Computed values

[PBEsol on HSE06 geometries] 4H-silicon carbide, carbon-site phosphorus adjacent to carbon-site nitrogen (P(C)–N(C)), 4H host, +1 charge state, spin-1/2 center on two hexagonal C sites, symmetry close to C1 (remark: sensitive to the k-mesh): summed spin population Σρ(C) = 0.27 electrons, summed spin population Σρ(N) = 0.05 electrons, summed spin population Σρ(P) = 0.02 electrons, summed spin population Σρ(Si) = 0.67 electrons
[HSE06] zinc-blende SiGe [F-43m], C on Si's site next to interstitial H, an ordered alloy, charge 0, spin 1/2, about C3v symmetry: summed spin population Σρ(C) = 0.06 electrons, summed spin population Σρ(Ge) = 0.62 electrons, summed spin population Σρ(H) = 0.13 electrons, summed spin population Σρ(Si) = 0.19 electrons
[HSE06] diamond (carbon), fluorine substitutional (F(C)), charge state -1, S = 1, approximately C_3v symmetry: summed spin population Σρ(C) = 1.87 electrons, summed spin population Σρ(F) = 0.13 electrons
[PBEsol on HSE06 geometries] β-Ga2O3 [C2/m], C on O's site next to N on O's site, charge 0, spin 1/2, on the O site with 3 Ga at a mean 1.87 Å and the O site with 3 Ga at a mean 1.87 Å, about Cs symmetry (remark: this charge is never the stable one): summed spin population Σρ(C) = 0.44 electrons, summed spin population Σρ(Ga) = 0.20 electrons, summed spin population Σρ(N) = 0.15 electrons, summed spin population Σρ(O) = 0.21 electrons
[HSE06] baddeleyite-type hafnium oxide, oxygen-site fluorine adjacent to oxygen-site carbon (F(O)–C(O)), 0 charge state, spin-1/2, at O sites with 4 and 3 Hf neighbors at average distances of 2.20 and 2.08 Å respectively, near-C1 symmetry (remark: this charge is never the stable one): summed spin population Σρ(C) = 0.68 electrons, summed spin population Σρ(F) = 0.00 electrons, summed spin population Σρ(Hf) = 0.14 electrons, summed spin population Σρ(O) = 0.18 electrons
[HSE06] ordered Hf0.5Zr0.5O2 [Pc, #7], oxygen-site carbon (C(O)), spin-1/2 center of approximate C1 symmetry in the -1 charge state, on the O site bonded to 2 Hf and 2 Zr (mean bond length 2.19 Å), polar o-phase, Hf and Zr ordered on alternate (001) planes (remark: this charge is never the stable one): summed spin population Σρ(C) = 0.67 electrons, summed spin population Σρ(Hf) = 0.05 electrons, summed spin population Σρ(O) = 0.19 electrons, summed spin population Σρ(Zr) = 0.09 electrons
[DD-PBE0 on HSE06 geometries] α-quartz silica [P3_221, #154], copper at an interstitial site adjacent to silicon-site carbon (Cu(i)–C(Si)), q = 0, S = 1/2, approximately C2 symmetry: summed spin population Σρ(C) = 0.13 electrons, summed spin population Σρ(Cu) = 0.73 electrons, summed spin population Σρ(O) = 0.14 electrons, summed spin population Σρ(Si) = 0.01 electrons
[PBEsol on HSE06 geometries] diamond cubic Si [Fd-3m], Ga on Si's site next to interstitial C, charge 0, spin 1/2, about C2v symmetry: summed spin population Σρ(C) = 0.44 electrons, summed spin population Σρ(Ga) = 0.00 electrons, summed spin population Σρ(Si) = 0.56 electrons
[PBEsol on HSE06 geometries] monoclinic zirconia [P2_1/c, #14], carbon at an interstitial site (C(i)), q = +3, S = 1/2, approximately C1 symmetry (remark: this charge is never the stable one): summed spin population Σρ(C) = 0.52 electrons, summed spin population Σρ(O) = 0.39 electrons, summed spin population Σρ(Zr) = 0.08 electrons